Formula  Symmetry  expt.  Functional  Remark  Result
Sr₂PtO₂S₂  Imm2, #44  -  PBE  -  longest center-to-vertex distance in the O coordination polyhedron 2.105 Å
Nb₂O₅  Cmmm, #65  Nb2O5 (amorphous): band gap = 3.4 eV  r2SCAN  -  theoretical electronic band gap 1.9 eV
Hf₂Ta₃MoC₆  Cm, #8  -  PBE  -  atomic volume 11 Å³/atom
ordered PbS₀.₄Se₀.₄Te₀.₂  I4̄m2, #119  -  PBE  without LO-TO splitting  highest-frequency Γ mode without LO–TO splitting 199 cm-1